{"compound": "wurtzite GaN", "space_group": "P63mc", "system": "Al on Ga's site next to Be on Ga's site, charge 0, spin 1/2, about Cs symmetry, nucleus: N with 1 Al at 1.89 Å and 2 Ga at 1.94 Å, with the most spin", "method": "PBEsol on HSE06 geometries", "isotropic ¹⁴N hyperfine coupling a [MHz]": 16.4, "axial ¹⁴N hyperfine coupling b (A∥ = a + 2b) [MHz]": 25.0, "quadrupole coupling eQVzz/h of ¹⁴N [MHz]": 2.83, "net spin on the atom (in its Voronoi cell) [electrons]": 0.550}
{"compound": "wurtzite aluminum nitride", "system": "osmium incorporated on the aluminum sublattice, charge +3, spin 1, about C3v symmetry, nucleus: N with 4 Al at 1.86 to 1.91 Å, 3.7 Å from the atom with the most spin, mean of 6 alike", "method": "r2SCAN on HSE06 geometries", "remark": "in a test radical the isotropic part was over 25% off the all-electron value", "isotropic ¹⁴N hyperfine coupling a [MHz]": 0.77, "axial ¹⁴N hyperfine coupling b (A∥ = a + 2b) [MHz]": 0.26}
{"compound": "h-BN", "space_group": "P63/mmc", "system": "Be on B's site next to C on N's site, at the measured lattice, charge +1, spin 1/2, about Cs symmetry, nucleus: N with 3 B at 1.44 to 1.45 Å, 2.49 Å from the atom with the most spin, mean of 2 alike", "method": "r2SCAN on HSE06 geometries", "remark": "in a test radical the isotropic part was over 25% off the all-electron value", "isotropic ¹⁴N hyperfine coupling a [MHz]": 5.10, "axial ¹⁴N hyperfine coupling b (A∥ = a + 2b) [MHz]": 2.32}